| Crystal | Space group | Functional | Lowest optical phonon frequency at Γ (imaginary shown as negative) [1/cm] | Mean κ_lat (T = 300 K) [W/m-K] | Basal-plane (⊥ c) lattice thermal conductivity at T = 300 K [W/m-K] | Average lattice thermal conductivity of the isotopically pure crystal at 300 K [W/m-K] |
|---|---|---|---|---|---|---|
| ordered Hg0.25Zn0.75S0.75Se0.25 | P3m1 | r2SCAN meta-GGA | 27.87 | 3.006 | 3.846 | 3.109 |